DFT results

orthorhombic In2Al2PBi3 in No. 25 by rSCAN (remark: doubtful: it includes the strain energy of another functional's geometry) -> formation energy -0.12 eV/atom
hexagonal TaWTe4 in No. 187 by MACE-MPA-0 (machine-learned potential) (remark: doubtful: it includes the strain energy of another functional's geometry) -> formation energy -0.23 eV/atom
tetragonal Sb2Sr2CaCu2O8 in No. 139 by r2SCAN+rVV10 -> formation energy -1.85 eV/atom
WSiC2 in P3m1 by MACE-MPA-0 (machine-learned potential) -> formation energy 0.10 eV/atom
orthorhombic silver metagermanate in No. 36 by LDA (remark: doubtful: it includes the strain energy of another functional's geometry) -> formation energy -1.00 eV/atom
Sr3FeGe5O14 in C2 by PBE+U -> formation energy -2.49 eV/atom
Cu6GaSn in Pmm2 by PET-OMAD-S (machine-learned potential) -> formation energy -0.06 eV/atom
V3N5 in Cmcm by SevenNet-l3i5 (machine-learned potential) -> formation energy -0.59 eV/atom